Formula, Symmetry, Case, Theory, Remark, Result
Ru2Al3, I4/mmm, "Pt on Al's site, the lowest of the inequivalent sites", optB86b-vdW on r²SCAN geometries, not checked against measurements, solution energy (against bulk Pt and bulk Al) 1.36 eV
"fluorinated wurtzite ZnO(10-10), with 11.9 F per nm²", -, "surface Zn atom (bonded to F and 2 O, and to Cl of the adsorbate; 1.0 Å below the adsorbate-free surface's top heavy atom) beside reacted BCl3 (split into BCl2 (on O) and Cl (on Zn)), coverage 0.75 per nm²", r²SCAN ΔSCF on r²SCAN+rVV10 geometries, "its lab check passed, but had no case like this; the surface is metastable, as it has a lower form; its calibration, in a metal, may not carry over; other products may be lower", "core-level Zn 2p3/2 binding energy (from the vacuum level of the adsorbate-free surface, calibrated to one measured line) 1028.77 eV"
As-site vacancy near the interface of Al2O3 atop As-terminated GaAs(001), -, "6.5 Å into the GaAs from interface 1, the upper As-terminated (001) face of GaAs against Al2O3, at a site bonded to 4 Ga", r2SCAN, one site in one model; not converged with the cell's size; the same calculation in HSE06 missed its lab check, effective correlation energy U (charge 0) -0.08 eV
Au at the Σ11 (332)[1-10] symmetric tilt grain boundary in bcc Mo, -, one solute atom per 0.93 nm², r2SCAN, not checked against measurements, free-surface segregation energy from a substitutional site in bulk Mo (negative if bound) (solute at its most stable site on either fracture surface) -2.16 eV
non-crystalline Ga-Zn oxide of metal composition Ga:Zn = 1:1, -, "Zn atom (bonded to 4 O; 3.63 Å from the defect) at an O vacancy (charge +2; the missing O was bonded to 2 Ga and 1 Zn; nearest metals Ga at 1.9 Å, Zn at 2.0 Å, Ga at 2.7 Å, Ga at 3.3 Å and Zn at 3.4 Å)", r2SCAN, such values missed their lab check; a learned potential made the glass, quadrupole coupling C_Q of ⁶⁷Zn -21.3 MHz; field-gradient asymmetry η 0.82
interstitial hydrogen near the interface between amorphous Al2O3 and bixbyite In2O3(001), -, "7.3 Å into the bixbyite In2O3 from interface 1, bonded to 1 O at charge +1, bonded to 2 In at charge -1, Fermi level at the VBM of bixbyite In2O3, against H2 molecules", HISS, one site in one model; its depth differs with its charge; not checked against measurements, formation energy (charge +1) -3.31 eV
the aqueous cleavage of the Ge-O bond of GeH3-OH by HF with H3O⁺, -, "3 further explicit waters, etchant at 1 mol/L, its parts already together, associative path", ωB97M-V/C-PCM//B3LYP-D4, this method missed its lab check, "Gibbs energy barrier at 25 °C (largest rise from the reactants or any minimum reached first) 10.9 kJ/mol; log10 of the Eyring rate per bond in s⁻¹ (25 °C, 1 mol/L of preassociated etchant) 10.9"
the reaction CH3CH2I* → C2H5* + I* on Rh(111) precovered with 1.3 hfac per nm², -, "1.57 nm² cell, hfac: hexafluoroacetylacetonate", harmonic transition-state theory on r²SCAN+rVV10//rev-vdW-DF2, the same calculation in rev-vdW-DF2 missed its lab check on clean surfaces' barriers; the slab's lower magnetic state isn't used; further bonds break past the saddle, "log10 of the forward rate constant in s⁻¹ (200 °C) 10.3; log10 of the forward rate constant in s⁻¹ (300 °C) 10.8; log10 of the forward rate constant in s⁻¹ (400 °C) 11.1; log10 of the backward rate constant in s⁻¹ (300 °C, per site at unit coverages) -1.6"
low-density amorphous SiO2, -, "reaction Si-O + NH3 → Si-NH2 + H-O of one molecule with one Si-O bond, min. found across such bonds", rev-vdW-DF2 on r²SCAN+rVV10 geometries, the same calculation in r2SCAN+rVV10 missed its lab check on reaction energies; the glass is a bond-switching model, "reaction energy (from the free gas and the empty glass, negative if favourable) -0.04 eV"
a single Mo adatom at an A step (with a square microfacet) of Ag(111), -, -, transition-state theory on RPBE with r²SCAN+rVV10's prefactor, "the same calculation in r2SCAN+rVV10 missed its lab check on barriers; the adatom is metastable, as it's lower once it enters or rearranges the surface; the prefactor is assumed, and may be tenfold off; only a scale, as the barrier is under 3 kT", rate per path of descending the step by exchange (400 °C) 7.4e+10 s⁻¹
Au_Mo in a-MoN, -, averaged over sites, PBEsol on r²SCAN geometries, not checked against measurements; a learned potential made the glass, substitution energy (against bulk Au and bulk Mo) 3.17 eV
"InMe3 adsorbed on AlN(10-10), with one OH on each top Al and one H on each top N", -, "adsorbed as the whole molecule, 1.08 per square nanometre", r²SCAN+rVV10, "the surface is metastable, as it has a lower form", net Bader charge on the adsorbate -0.03 e; vacuum level shift on adsorption 0.44 eV
bare (111)-oriented Ir, -, "band of the skeletal bend at C bonded to three C and Ru (the higher in wavenumber of 2 such; 2 modes per cell) at the reacting site after the step Ru(EtCp)2 → C14H17Ru* + H* (Ru(EtCp)2 dissociates at a C-H bond of an ethyl's CH3), 1.0 nm² surface cell", PBEsol, not checked against measurements; the product may have lower forms, "infrared intensity (per cell, field normal to the surface) 0.3 km/mol"
"CH3CH2OH* → CH3CH2O* + H* on Ru(0001) with 3.1 nm⁻² of preadsorbed N,N'-dimethylacetamidinate", -, "1.59 nm² cell, Me-amd: N,N'-dimethylacetamidinate", harmonic transition-state theory on rev-vdW-DF2, this method missed its lab check on clean surfaces' barriers, "log10 of the forward rate constant in s⁻¹ (200 °C) 6.2; log10 of the forward rate constant in s⁻¹ (300 °C) 7.2; log10 of the forward rate constant in s⁻¹ (400 °C) 7.9; log10 of the backward rate constant in s⁻¹ (300 °C, per site at unit coverages) 5.7"
gaseous GaCl3(NHMe2), -, name: trichloro(dimethylamine)gallium, binary-encounter-Bethe (BEB) theory on Hartree-Fock orbitals with an ωB97M-V threshold, this method missed its lab check, peak total electron-impact ionization cross section 19.0 Å²
reaction Co(iPr-dad)2(g) + 2 SiH3N(CH3)2(g) → CoSi2(s) + 2 CH3NCH2(g) + 2 CH3CCH(g) + 3 C2H4(g) + 4 HCN(g) + 8 H2(g), -, "iPr-dad: 1,4-diisopropyl-1,4-diazabutadiene", r²SCAN+rVV10//rev-vdW-DF2, "this method missed its lab check, putting depositions too far uphill", electronic reaction energy 16.60 eV; reaction free energy with each gas at 1 bar (200 °C) 3.32 eV; reaction free energy with each gas at 1 bar (300 °C) 0.99 eV; reaction free energy with each gas at 1 bar (400 °C) -1.35 eV
Si-terminated IrSi(011) with subsurface interstitial N, -, "b < a < c, N adlayer at 5.1 nm⁻² (4/cell), most weakly held adatom, most stable site in the 2.15–4.3 Å depth range, coadsorbed atoms left on the surface", BEEF-vdW on rescaled rev-vdW-DF2 geometries, "the same calculation in rev-vdW-DF2 missed its lab check on pure metals; the layer reconstructs the surface, and other reconstructions may be lower; a whole plane shifted sideways, so it may depend on the slab's size; reference state: metastable, as a structure with two adatoms bonded lies lower", energy relative to N on the surface 1.00 eV
adsorbed iron cluster of 5 atoms on single-layer WS2, -, "lowest-energy isomer identified, without surface reaction", PBEsol, the same calculation in r2SCAN+rVV10 missed its lab check, binding energy per atom against isolated adatoms (positive if bound) 0.89 eV; energy to detach one atom as an isolated adatom 1.01 eV; energy per atom relative to the bulk metal 2.20 eV; binding energy per atom against free atoms (positive if bound) 3.46 eV
polar o-HfO2 with 12.5% of the cations replaced by Gd and 3.12% of the O sites left vacant as compensation, -, "coherent with the (111) plane of the polar phase at +2% biaxial strain, in its own most stable orientation, one SQS supercell (Hf28Gd4O62)", HSE06 on r²SCAN+rVV10 geometries, not checked against measurements; 4f levels left out, highest filled level relative to the polar Pca21 film's (aligned at the anions) 0.00 eV; lowest empty level relative to the polar Pca21 film's (aligned at the anions) 0.00 eV
vacuum-separated Hf0.5Zr0.5O2 (100) slab containing 6 cation planes and constructed from the antipolar orthorhombic structure (space group Pbca), -, "indexed using lattice parameters 10.0, 5.2 and 5.1 Å, alternating planes of hafnium and zirconium, uptake of 2 NH3 per 27 Å² cell on each face", r²SCAN+rVV10, not checked against measurements, "spacing between cation layers 1 and 2 (counted from the surface, mean of both faces) 2.281 Å; spacing between cation layers 2 and 3 (counted from the surface, mean of both faces) 2.700 Å; spacing between cation layers 3 and 4 (counted from the surface, mean of both faces) 2.310 Å"
non-crystalline Ga-Zn oxide of metal composition Ga:Zn = 1:5, -, "Zn atom (neighbours O at 1.86, 1.93, 1.97 and 2.11 Å; nearest metal Zn at 2.58 Å; 2.84 Å from the defect) at interstitial H (charge +1; as a hydroxyl; nearest metals Zn at 2.4 Å, Ga at 2.5 Å, Zn at 2.6 Å, Zn at 2.6 Å and Zn at 2.8 Å)", LAK ΔSCF on r²SCAN geometries, "not checked against measurements; a learned potential made the glass; includes a lasting rearrangement of the glass; without the cell's charged background, about 0.2 eV higher per unit of positive charge", core-level Zn 2p binding-energy shift (relative to its element's mean in the defect-free film) -0.07 eV
amorphous indium gallium zinc oxide with an atomic ratio of In:Ga:Zn = 3:2:1, -, "Ga atom (neighbours O at 1.83, 1.88 and 1.89 Å; H at 1.58 Å; nearest metal In at 3.07 Å; 1.58 Å from the defect) at an O vacancy holding two H (charge 0; as two H on metals; the missing O was bonded to 2 In and 2 Ga; nearest metals Ga at 1.6 Å, Ga at 1.9 Å, In at 2.9 Å, In at 3.4 Å and In at 3.5 Å)", HSE06 ΔSCF on r²SCAN geometries, not checked against measurements; a learned potential made the glass; includes a lasting rearrangement of the glass, core-level Ga 2p binding-energy shift (relative to its element's mean in the defect-free film) 0.11 eV
cubic Cu, No. 225, "shear plane (111), shear direction [1-10], remaining stresses zero", r2SCAN, -, volume change (at 17.5% shear strain) 0.4 %
reaction Hf(CH3)Cp2* → HfCp2* + CH3* on Si-terminated HfSi(210) (axes b < c < a), -, -, harmonic transition-state theory on rev-vdW-DF2, this method missed its lab check on barriers, "log10 of the forward rate constant in s⁻¹ (200 °C) 2.6; log10 of the forward rate constant in s⁻¹ (300 °C) 4.5; log10 of the forward rate constant in s⁻¹ (400 °C) 5.8; log10 of the backward rate constant in s⁻¹ (300 °C, per site at unit coverages) 11.4"